First-principles data

crystal & system & functional & remark & oxygen-17 quadrupolar coupling C_Q [MHz] \\
\hline
a-InGaZnO4 obtained at a quenching rate of 270 K ps⁻¹ & O atom (bonded to 1 In, 1 Ga and 1 Zn; 4.00 Å from the defect) at an O vacancy (charge +2; the missing O was bonded to 1 In and 2 Zn; nearest metals Zn at 1.9 Å, Zn at 2.3 Å, In at 2.4 Å, Zn at 3.3 Å and In at 3.3 Å) & HSE06 on r2SCAN geometries & such values missed their lab check; a learned potential made the glass & 6.56 \\